DFT results

NaLiPt4Al8 in P-3m1 | r2SCAN | shear modulus: 41 GPa | E: 103 GPa
strontium zinc silicide SrZnSi in I41md | r2SCAN | shear modulus: 39 GPa | E: 94 GPa
Co3Al4 intermetallic in R-3m | r2SCAN | shear modulus: 93 GPa | E: 227 GPa
zirconium ruthenium antimonide Zr2RuSb2 in Pn-3m | r2SCAN | shear modulus: 39 GPa | E: 106 GPa